First-principles data

| Crystal | Space group | Theory | net magnetic moment μ [μ_B/atom] |
|---|---|---|---|
| rhombohedral Cu$_{3}$Zn(OH)$_{6}$Cl$_{2}$ | R-3m | r2SCAN | 0.00 |